DFT results

[r²SCAN] ScBiS3 (space group P-1): ΔEf = -1.27 eV per atom
[PBEsol] tetragonal Au2CoFe4Pd (space group I4/mmm): ΔEf = 0.11 eV per atom
[r²SCAN] rhombohedral Al3Co4Si (space group R3): ΔEf = -0.40 eV per atom
[r²SCAN] MgHg3Se2Te2 (space group P3m1): ΔEf = -0.41 eV per atom
[SevenNet-0 (machine-learned potential)] orthorhombic LaPd4Zn (space group Cmmm): ΔEf = -0.70 eV per atom
[SevenNet-0+D3(BJ) (machine-learned potential)] Li2PtBr6 (space group Fm-3m): ΔEf = -0.89 eV per atom
[r²SCAN] orthorhombic Si5Zn (space group Cmmm): ΔEf = 0.65 eV per atom
[SCAN+rVV10] Ca3CrN3 (space group Cmcm) (remark: doubtful: it includes the strain energy of another functional's geometry): ΔEf = -1.13 eV per atom